First-principles data

NH2- and NH-covered beta-phase Si3N4(0001) (6.0 and 6.0 per nm², respectively), N atom (in C4H15HfN4; bonded to H, N and Hf; accepting an H bond from N) of the adsorbed product of the step N-Hf(NMe2)3* + N2H4 → N-Hf(NMe2)2(NHNH2)* + HNMe2 (earlier: Hf(NMe2)4 binds at N-H and loses NMe2 as HNMe2), adsorbate coverage of 0.67 per nm² | r2SCAN+rVV10 (remark: the product may have lower forms) | N–H bond length 1.02 Å | nitrogen–nitrogen bond length 1.43 Å | N–Hf bond length 2.12 Å | hydrogen-bond distance to the H of the donor N–H group 2.14 Å | height relative to the topmost heavy atom of the surface before adsorption 2.2 Å